formula & case & theory & remark & ⁷³Ge quadrupolar coupling constant [MHz] & Voronoi atomic spin population ρ [electrons] \\
\hline
tetragonal germanium(IV) oxide & Os at the Ge position, charge +1, spin 3/2, about D2h symmetry, nucleus: Ge with 6 O at 1.87 to 1.95 Å, 3.48 Å from the atom with the most spin, mean of 4 alike & DD-PBE0 on HSE06 geometries & the ground state is unsure & 19.6 & 0.003 \\